Simulation summary

We ran r2SCAN on Zn$_{5}$CdSe$_{6}$ (space group P31m) and found that its atomic volume is 23.7 Å3/atom.